Computed values

formula	space group	case	functional	remark	result
orthorhombic F2 Te1 Th1	Pmmn, orthorhombic	gap: HSE06	the Bethe-Salpeter equation (on r2SCAN's bands)	-	BSE binding energy of the lowest singlet exciton 0.234 eV
rhombohedral Al1 Ga1 P1 Se1	R3m, rhombohedral	-	optB86b-vdW	-	formation energy per atom -0.60 eV atom⁻¹
hexagonal Ir1 La1 Sn1(10-10) surface	P-62m, hexagonal	-	PBE	-	specific surface energy 1.04 J m⁻²
CsAgBeS2	Cmme	-	r2SCAN	-	crystallographic density D<sub>x</sub> 4.27 g/cm^3; signed distance to the hull of all other phases (positive above) -13 meV per atom; E<sub>coh</sub> per atom 3.65 eV atom⁻¹
Heusler Au<sub>2</sub>ZrIn(111) surface	Fm-3m, cubic	-	r2SCAN+rVV10	-	workfunction 4.70 eV
delafossite CuAlO2	R-3m	interstitial H	the study of a defect (r2SCAN+rVV10, against HSE06's band edges)	-	defect formation enthalpy at mid-gap E<sub>F</sub> under the growth conditions most favourable to the defect 1.85 eV
GaAs:Be (N_Be = 10^19.12 cm⁻³, T<sub>growth</sub> = 1000 °C, anion share = 0.38)	-	-	HSE (33% exact exchange) defect and phase energies in mass action	in holes, at the solubility limit	log10 of the doping limit in cm⁻³ 20.03
germanium–silicon with 20% silicon content, grown at 900 °C and doped with gallium to 10^20.47 atoms/cm³	-	-	VASP (PBEsol with hybrid band edges)	-	log₁₀(p/cm⁻³) 20.47; acceptor depth 0.0151 eV